Computed values

AgBaAs in No. 194 by r²SCAN -> bulk modulus K 50 GPa
Cd4K3CsSb4 in No. 10 by PET-MAD-S 1.6+D3(BJ) (machine-learned potential) -> bulk modulus K 25 GPa
ZnCd3S2Te2 in No. 6 by PET-MAD-S 1.6 (machine-learned potential) -> bulk modulus K 49 GPa
AlGa3N2SbP in No. 8, SL with (m, n) = (1, 1) by MACE-MPA-0 (machine-learned potential) -> bulk modulus K 47 GPa
Ni2Co2Si3Ge in No. 6, SL with (m, n) = (1, 1) by SevenNet-l3i5 (machine-learned potential) -> bulk modulus K 170 GPa
GaP by GFN1-xTB (tight binding) -> bulk modulus K 69 GPa [expt.: bulk modulus = 89.3 GPa]
Ba2TaSnO6 in P4/mmm, 1 + 1 superlattice by GGA-PBEsol -> bulk modulus K 135 GPa
Cd4TeSSe2 in No. 156, SL with (m, n) = (1, 1) by PET-OMat-S (machine-learned potential) -> bulk modulus K 43 GPa
NbTaZr2N4 in No. 11, SL with (m, n) = (2, 2) by PET-OMAD-S (machine-learned potential) -> bulk modulus K 266 GPa
NbSbTe8 in No. 89, SL with (m, n) = (1, 1) by PET-OMat-S (machine-learned potential) -> bulk modulus K 18 GPa
FePb2Se2Te in No. 156 by PET-OMat-S (machine-learned potential) -> bulk modulus K 48 GPa
Co3Ni3N2 in P312, 2 + 2 superlattice by MACE-MPA-0 (machine-learned potential) -> bulk modulus K 190 GPa
AlScBi2O6 in No. 146, SL with (m, n) = (1, 1) by SevenNet-0 (machine-learned potential) -> bulk modulus K 102 GPa
LaAl2SbO6 in No. 123, SL with (m, n) = (1, 1) by PBEsol+D3(BJ) -> bulk modulus K 216 GPa
WTiTa2C2N2 in No. 156, SL with (m, n) = (1, 1) by PET-OMat-S (machine-learned potential) -> bulk modulus K 290 GPa
GaAlNb6 in No. 115, SL with (m, n) = (2, 2) by PET-MAD-S 1.6 (machine-learned potential) -> bulk modulus K 132 GPa
SnHfBaSrO6 in No. 99, SL with (m, n) = (1, 1) by MACE-MPA-0 (machine-learned potential) -> bulk modulus K 146 GPa
GaAs by GGA-PBE -> bulk modulus K 61 GPa [expt.: bulk modulus = 75.5 GPa]
RbAgY2F8 in P2/m, 1 + 1 superlattice by SevenNet-l3i5+D3(BJ) (machine-learned potential) -> bulk modulus K 59 GPa
AgCoBa2As2 in No. 25 by MACE-MPA-0 (machine-learned potential) -> bulk modulus K 43 GPa
CsSnBrCl2 in P4/mmm by GGA-PBEsol -> bulk modulus K 25 GPa
Mo2ZrHfN4 in No. 187, SL with (m, n) = (1, 1) by PET-MAD-S 1.6 (machine-learned potential) -> bulk modulus K 222 GPa
KNaLi2Te2 in Pmma, 1 + 1 superlattice by MACE-MPA-0+D3(BJ) (machine-learned potential) -> bulk modulus K 27 GPa
Fe2PdPtNi4 in Pm, 2 + 2 superlattice by EAM (force field) -> bulk modulus K 164 GPa